Q: What does r²SCAN+rVV10 give for vacancy-compensated Sc-doped Pca2₁ HfO$_{2}$, Sc on 6.25% of cation sites and vacancies on 1.56% of O sites ((001) film, in-plane biaxial strain -3%, a single quasi-random Hf$_{30}$Sc$_{2}$O$_{63}$ configuration)?
A: The mean q$_{B}$(Sc) is 2.10 e, the mean q$_{B}$(Hf) is 2.72 e and the mean q$_{B}$(O) is -1.36 e.

Q: What does r²SCAN on r²SCAN+rVV10 geometries give for the reaction Si-C + HCl → Si-Cl + H-C of one molecule with one Si-C bond in amorphous hydrogenated silicon carbonitride (a-SiCN:H) containing 39 at.% hydrogen (Si$_{36}$N$_{22}$C$_{28}$H$_{54}$ model) (at a typical Si–C linkage of 1.87 Å, target Si bonded to 1 N and 3 C, leaving C to 2 H and 2 Si, with Si–C–X angles of 105°, 113° and 117°) (remark: not checked against measurements; the glass is a bond-switching model)?
A: The relative energy ΔE of the reactant complex (free gas + empty glass = 0) is -0.15 eV.

Task: estimate the RPBE//r²SCAN+rVV10 result for the reaction H(g) + F* → HF(g) (abstraction by a radical) at a surface C atom on otherwise H-covered 4H-SiC(000-1) (a neighbouring C bears H, 0.98 nm² cell) (remark: r2SCAN+rVV10 missed its lab check on barriers).
Answer: E$_{a}$ (from the adsorbed state) 0.40 eV, relative energy of the TS (separated reactants = 0) 0.46 eV, backward activation energy from the adsorbed product complex 2.50 eV and overall activation energy (maximum energy increase from any state to any later state, including desorption) 0.46 eV

Q: What does r2SCAN give for an In atom (bonded to 5 O; 3.55 Å from the defect) at an O vacancy (charge 0; the missing O was bonded to 2 In and 1 Ga; nearest metals Ga at 1.7 Å, In at 1.9 Å, In at 2.7 Å, In at 3.5 Å and In at 3.6 Å) in amorphous InGaZnO4 (remark: such values missed their lab check, which had only other elements; a learned potential made the glass)?
A: The ¹¹⁵In quadrupolar coupling constant C_Q is 136 MHz and the quadrupolar asymmetry parameter η$_{Q}$ is 0.42.

Task: estimate the r²SCAN+rVV10 result for a gain peak (mostly the O-C stretch of CH3 bonded to O) in the infrared difference spectrum (after less before, reacting groups only, field normal to the surface, 20 cm-1 line width) of the step O-H* + Hf(MeCp)2Me(OMe) → O-Hf(MeCp)2(OMe)* + CH4 on hydroxyl-covered (0001) face of alpha-Al$_{2}$O$_{3}$ with 15.3 bridged OH groups/nm² (1.4 nm² supercell) (remark: not checked against measurements; the product may have lower forms).
Answer: IR intensity increase ΔI per cell, as one line of the same peak height 43 km/mol

Task: estimate the optB88-vdW on rev-vdW-DF2 geometries result for an ordered monolayer of the amine C4H11N (R-NH2 → RNH2*, R = butyl) on unfunctionalized Cu$_{2}$O(111) (3.23 × 10¹⁴ molecules/cm², 1 per cell) (remark: not checked against measurements; a non-stoichiometric surface may be more stable; includes a rearrangement of the surface).
Answer: SAM formation energy per molecule vs the unfunctionalized surface and gas-phase precursor (negative if exothermic) -2.12 eV

Q: What does r2SCAN give for RuAl (Pm-3m) (in shear on (001) along [100], other stresses relaxed)?
A: The volumetric strain at a shear strain of 1.4% is 0.0 %, the volumetric strain at a shear strain of 3.5% is 0.1 %, the volumetric strain at a shear strain of 7% is 0.3 %, the volumetric strain at a shear strain of 10.5% is 0.7 % and the volumetric strain at a shear strain of 14% is 1.3 %.

Q: What does r2SCAN give for a tantalum-site vacancy in TaSi$_{2}$ (P6$_{2}$22, hexagonal) (remark: not checked against measurements; a lower path may exist)?
A: The ΔV$_{m}$ (c axis) is 8.1 Å³, the harmonic TST attempt frequency (Vineyard) for hops along c is 680 THz and the modulus of the saddle-point imaginary phonon frequency for c-axis migration is 3.0 THz.

Q: What does r2SCAN give for the aluminum-aluminum pair (Al$_\text{Si}$–Al$_\text{Si}$) in alpha-quartz SiO$_{2}$ (charge -1, C1 symmetry, atom: the defect's Al, with 4 O as neighbours)?
A: The largest wavenumber from the one-atom partial Hessian (rest of the lattice frozen) is 591 1/cm, the ν̃_E (intermediate-stiffness axis, all other atoms fixed) is 574 1/cm and the Einstein wavenumber along the softest principal axis (all other atoms fixed) is 463 1/cm.

Task: estimate the DD-r²SCAN result for nitrogen in an interstitial position in monoclinic HfO$_{2}$ (net magnetization 1 μB (q = -2), 0 μB (q = -3)) (remark: one charge is never the lowest (negative U); the same atoms are lower as another defect; the host also self-traps holes; such values missed their lab check).
Answer: vertical optical emission energy, defect to valence band, charge -3 before capture 1.71 eV and E$_{abs}$ for hole photoemission to the valence band from q = -2 (vertical) 5.48 eV

Task: estimate the r²SCAN+rVV10 result for the clean C(100)-(2×1) surface of diamond, with symmetric dimers, after uptake of 4.0 H atoms/nm² (surface unit cell of 1.01 nm²) (remark: from a provisional projection; r2SCAN+rVV10's magnetism here may be an artefact).
Answer: mean ICOHP of the intact C–C back bonds before modification, for surface C bonded to 1 H of the added atoms -12.84 eV and mean ICOHP per intact C–C back bond in the modified surface, surface C carrying 1 added H -10.18 eV

Task: estimate the ωB97M-V/SMD//B3LYP-D4 result for the second transition state for Si–O bond breaking in SiO$_{2}$ wet etching by aqueous F⁻ (cluster model Si(OH)$_{3}$-OSiH$_{3}$) (no further explicit waters, etchant at 1 mol/L, associative path; at this point: Si-O breaks).
Answer: Wiberg bond order between the central Si and the leaving O 0.13, intrinsic atomic orbital partial charge on the central silicon atom 1.98 e and IAO atomic charge on the departing O atom -1.13 e

Q: What does transition-state theory on rev-vdW-DF2//r²SCAN+rVV10 give for the reaction HfCp(OMe)3 → C8H13HfO3* + H* (by C-H scission; HfCp(OMe)3 = (cyclopentadienyl)trimethoxohafnium) at a full inhibitor layer of aniline (bound by aniline → C6H6N* + ½ H2; 1.9 per nm²) on bare Ru(0001) (1.57 nm² cell, gas at 10 Pa) (remark: not checked against measurements; assumes that the H is carried off; with estimated vibrations)?
A: The log10(r$_{net}$ / s⁻¹) per site at 150 °C, competing reactions neglected is 0.1, the log10(r$_{net}$ / s⁻¹) per site at 250 °C, competing reactions neglected is -1.1 and the log10(r$_{net}$ / s⁻¹) per site at 350 °C, competing reactions neglected is -1.9.

Q: What does scalar-relativistic LDA give for an isolated pair of neutral Cl and Rh atoms (lowest electronic state found, relative to the separate atoms) (remark: not checked against measurements)?
A: The interaction energy at a separation of 1.2 Å is 36.12 eV, the interaction energy at a separation of 1.3 Å is 20.83 eV, the interaction energy at a separation of 1.4 Å is 11.08 eV, the interaction energy at a separation of 1.5 Å is 4.815 eV, the interaction energy at a separation of 1.6 Å is 0.822 eV and the interaction energy at a separation of 1.8 Å is -3.154 eV.

Task: estimate the ωB97X-D3(BJ) result for the transition state of the gas-phase oxidative addition Rh(acac)(cod) + Si2H6 → Rh(SiH3)2(acac)(cod) (singlet path; acac: acetylacetonate, cod: 1,5-cyclooctadiene).
Answer: d(Si–Si) of the breaking bond 2.38 Å, breaking-bond Si-Si bond order (Mayer) 0.84, Rh-Si distance (shorter forming bond) 2.76 Å, Rh-Si Mayer bond order (shorter forming bond) 0.26, Rh-Si distance (longer forming bond) 2.92 Å and Rh-Si Mayer bond order (longer forming bond) 0.18

Task: estimate the RPBE result for W self-diffusion along the Σ5 (310)[001] symmetric tilt grain boundary in bcc W (remark: the same calculation in r2SCAN missed its lab check).
Answer: E$_{vf}$ of W 2.24 eV and E$_{f}$(W_i) 2.97 eV